- Co2Ni2Pd (space group R-3m), at the lattice parameters of Co2Ni2Cu: DFT-PBEsol electronic density of states near the Fermi level (within about 0.2 eV) 1.085 states/eV per atom, spin polarization near the Fermi level -69.84 %, largest local magnetic moment (spin contribution) 1.731 Bohr magnetons
- perovskite-type Sc3InB: LAK electronic density of states near the Fermi level (within about 0.2 eV) 0.862 states/eV per atom